First-principles data

Ba4 O12 Pb1 Zr3 (Im-3m, No. 229) by SevenNet-l3i5 (machine-learned potential) -> heat of formation -2.85 eV/atom
Ag2 F1 O2 Rh1 (P-3m1, No. 164) by SevenNet-0 (machine-learned potential) -> heat of formation -0.65 eV/atom
Cd3 Se1 Te2 (C2/c, No. 15) by r²SCAN -> heat of formation -0.48 eV/atom
H3 I1 O1 (R3m, No. 160) by RPA@r2SCAN -> heat of formation -0.68 eV/atom
Al3 N1 P2 (P3m1, No. 156) by WC (remark: doubtful: it includes the strain energy of another functional's geometry) -> heat of formation -0.61 eV/atom
Ca1 Ir4 Y1 (F-43m, No. 216) by GGA-PBEsol -> heat of formation -0.61 eV/atom
CdBi2Te2Se2 (C2) by DFT-LDA -> heat of formation -0.15 eV/atom
TiCo2Al3 (P4/mmm) by rSCAN -> heat of formation -0.52 eV/atom
Mo1 Si4 Ti1 W2 (Pm, No. 6) by HSE (remark: doubtful: it includes the strain energy of another functional's geometry) -> heat of formation -0.31 eV/atom
CoNi3Al2 (P2/m) by MACE-MPA-0 (machine-learned potential) -> heat of formation -0.40 eV/atom
Al1 Ga1 In3 N5 (R3m, No. 160) by GGA-PBEsol -> heat of formation -0.31 eV/atom
Au2 In1 Pd1 (Fm-3m, No. 225) by PET-OMAD-S (machine-learned potential) -> heat of formation -0.22 eV/atom
Al1 Ga1 P1 Sb1 (P-4m2, No. 115) by PET-OMAD-S (machine-learned potential) -> heat of formation -0.24 eV/atom
Al1 Ca1 H1 Sn1 (P3m1, No. 156) by r²SCAN -> heat of formation -0.45 eV/atom
Ga2 In2 S1 Se2 Te1 (Pm, No. 6) by r2SCAN+D3(BJ) -> heat of formation -0.60 eV/atom
Au2 Pt3 (R-3m, No. 166) by r2SCAN+SOC (remark: doubtful: it includes the strain energy of another functional's geometry) -> heat of formation 0.03 eV/atom
SnNbGe2 (Pmc21) by r²SCAN -> heat of formation 0.05 eV/atom
Hg5 S7 Zn2 (I-4m2, No. 119) by r²SCAN -> heat of formation -0.43 eV/atom
Ga3 In3 P8 Y2 (P3m1, No. 156) by r²SCAN -> heat of formation -0.59 eV/atom
Co2 Fe1 N1 Pd1 (P4/mmm, No. 123) by rVV10 -> heat of formation -0.04 eV/atom
Cd1 Ga1 Sb1 Te1 (R3m, No. 160) by SevenNet-0 (machine-learned potential) -> heat of formation -0.29 eV/atom
Au3 Mg1 Ti2 (P4/mmm, No. 123) by HSE -> heat of formation -0.46 eV/atom
Cs1 Na1 S1 (P4_2/mmc, No. 131) by GGA-PBEsol -> heat of formation -0.87 eV/atom
Cd2 Y1 (P6/mmm, No. 191) by GGA-PBEsol -> heat of formation -0.38 eV/atom
Cs1 P2 V1 (Fd-3m, No. 227) by PET-OMAD-S (machine-learned potential) -> heat of formation -0.26 eV/atom
Ag1 Ni6 Sb1 (P-6m2, No. 187) by DFT-LDA (remark: doubtful) -> heat of formation -0.01 eV/atom
Cd2 S5 Se1 Zn4 (R3m, No. 160) by PET-MAD-S 1.6 (machine-learned potential) -> heat of formation -0.91 eV/atom
Ge3 Pd5 Pt1 (Amm2, No. 38) by r2SCAN+rVV10 (remark: doubtful: it includes the strain energy of another functional's geometry) -> heat of formation -0.53 eV/atom
Al1 In1 Y4 Zn2 (R-3m, No. 166) by DFT-LDA (remark: doubtful: it includes the strain energy of another functional's geometry) -> heat of formation -0.43 eV/atom
Pt1 Ru1 Sc1 Sn1 (I-4m2, No. 119) by HSE -> heat of formation -0.90 eV/atom
Mg2Zr3TiO10 (Cm) by GGA-PBEsol -> heat of formation -3.22 eV/atom
cobalt monosilicide (CoSi) (Immm, No. 71) by r²SCAN -> heat of formation -0.34 eV/atom; vs measured: CoSi (P213): formation enthalpy = -100 kJ/mol (298 K)